Calculated properties

GaN(0001) with 0.75 ML F (relative to top-layer Ga), ligand transfer F* + Hhfac → hfac* + HF, which hands hfac to a top Ga atom (originally bonded to 3 N and 3 F), 1.40 nm² cell / r²SCAN+rVV10 (remark: the polar slab has an unscreened field) / O-Ga separation at the saddle point (bond formed in the reaction) 1.99 Å / H-F separation at the saddle point (bond formed in the reaction) 0.98 Å / H-O separation at the saddle point (bond broken in the reaction) 1.71 Å / lower bound on the imaginary frequency of the transition state 322 cm⁻¹